BEEF-vdW predicts that substitutional indium on the magnesium site (In_Mg) in MgSn2 in R32 (1 out of 8) (remark: doubtful: it includes the strain energy of another functional's geometry) has an energy of substitution of 0.1 eV. PET-MAD-S 1.6 (machine-learned potential) gives AgAuPtZn in P4mm a minimum optical phonon frequency ω_min at the Γ point (imaginary modes negative) of 57.11 cm-1. PET-MAD-S 1.6 (machine-learned potential) predicts that substitutional gold on the indium site (Au_In) in AgCuInMg in F-43m (1 out of 8) has an energy of substitution of -0.2 eV. r2SCAN gives Cd6O5S in R3 a heat of formation of -1.1 eV atom⁻¹. rVV10 predicts that substitutional indium on the germanium site (In_Ge) (next to 6 Se) in Ge2SSe7Sn2 in P1 (1 out of 4) (remark: doubtful: it relaxed to a cell whose proportions differ from the given one's by over 8%) has an energy of substitution of -0.5 eV. PBEsol+DMFT predicts that substitutional boron on the carbon site (B_C) (next to 1 Mo and 1 W) in C3La2MoW in Cm (6.67% B-doped) has a maximum PM-phase persistent d-shell moment of 0.096 μB and a largest instantaneous d-electron local moment of 1.739 μB. mBEEF gives the Cr2GdSi2 (1 0 0) surface in I4/mmm (5.7 Å thin film) (remark: doubtful) a WF of 4.1 eV. LDA gives TiIrPdCu in F-43m an average DOS within approximately ±0.4 eV of the Fermi level of 0.396 states/eV per atom. r2SCAN+D4 predicts that a neutral La interstitial in Ca2LaAl9 in C2/m (36-atom cell, from the pure elements) has a formation energy of 2.6 eV. r2SCAN gives Mo4V5 in I4/mmm an average DOS within approximately ±0.4 eV of the Fermi level of 0.949 states/eV per atom. HSE06 predicts that the AlCTa2 MAX phase (10-10) surface in P6_3/mmc (13.3 Å thin film) has an average DOS within approximately ±0.2 eV of the Fermi level of 0.339 states/eV per atom. PBEsol predicts that PtSi2Zr2 in P4/mbm has a K0 of 178 GPa. PBEsol gives AlHfNiPd in P-3m1 a heat of formation of -0.7 eV atom⁻¹. r2SCAN predicts that a neutral copper vacancy defect (v_Cu) (4-fold site) in As4Ba2Cu3Mg in P-4m2 (30-site supercell, all Δμ = 0 relative to the elemental phases) has a formation energy of 0.4 eV. PBEsol gives an isolated sheet of Hf3Se10TiZr a unit-cell edge length a of 7.349 Å, a lattice parameter b of 15.99 Å and a vertical height h between the lowest and highest atoms of 3.226 Å. HSE06 gives the AuNbZr2 (1 1 0) surface in P4/mmm (9.7 Å thin film) (remark: doubtful: it includes the strain energy of another functional's geometry) a specific surface energy of 1.8 J/m². PBEsol gives substitutional lithium on the vanadium site (Li_V) (12-fold site) in Se4V5 in I4/m (1 out of 15) an average DOS within approximately ±0.4 eV of the Fermi level of 0.752 states/eV per atom. PBEsol gives the Ag2CuSnTe4 (1 0 0) surface in I-42m (9.2 Å thin film) an average DOS within approximately ±0.2 eV of the Fermi level of 0.483 states/eV per atom. HSE12s predicts that the BrCl5Cs2Os (1 0 0) surface in I4mm (7.3 Å thin film) has an electron affinity χ of 4.6 eV. HSE06 predicts that Sc substituting for Nb (site 1 of 5) in TiNb10 in C2/m (1 in 30) has an average DOS within approximately ±0.4 eV of the Fermi level of 1.160 states/eV per atom. PET-MAD-S 1.6 (machine-learned potential) gives a neutral platinum vacancy defect (v_Pt) (site 3 of 3) in Ga3La2Pt4Si in C222 (30-site supercell, all Δμ = 0 relative to the elemental phases) a formation energy of 2.3 eV. r2SCAN+rVV10 gives Co2GeLaScSi in Imm2 a volume of 18 A^3/atom. PBEsol gives FeCo3Ni3 in R3m a minimum optical phonon frequency ω_min at the Γ point (imaginary modes negative) of 59.07 cm-1. r2SCAN predicts that a neutral Zn-on-Mg antisite (site 1 of 3) in Mg7Zn in P-6m2 (48-atom cell) has an average outward displacement of the defect's nearest neighbors of -0.057 Å and a largest atomic shift in the host crystal of 0.133 Å.